Simulation summary

crystal & system & theory & remark & segregation energy from a substitutional site in bulk RuAl (negative if bound) (most stable site) [eV] \\
\hline
Ag substituting for Al at the Σ5 (310)[001] symmetric tilt grain boundary in CsCl-type RuAl & one solute atom per 0.84 nm² & DFT (PBEsol) & not checked against measurements & -1.58 \\